Computed values

- cubic yttrium sesquioxide [Ia3̄], F-Ca pair (F_O–Ca_Y), charge +1, spin 1/2, on the Y site with 6 O at a mean 2.28 Å, about C1 symmetry, nucleus: O with 4 Y at 2.24 to 2.34 Å, 2.84 Å from the atom with the most spin: HSE06 principal ¹⁷O hyperfine value (smallest in size) 3.52 MHz, principal ¹⁷O hyperfine value (middle in size) 3.67 MHz, principal ¹⁷O hyperfine value (largest in size) -32.6 MHz, core-polarization part of the isotropic ¹⁷O hyperfine coupling 10.3 MHz
- bare Rh(111), band of the W-Cl stretch of Cl bonded to W (one mode per cell) at the reacting site after the step WCl5 → WCl4* + Cl*, 1.0 nm² cell: r²SCAN+rVV10 (remark: such values missed their lab check in r2SCAN+rVV10; the product may have lower forms) harmonic wavenumber 366 cm-1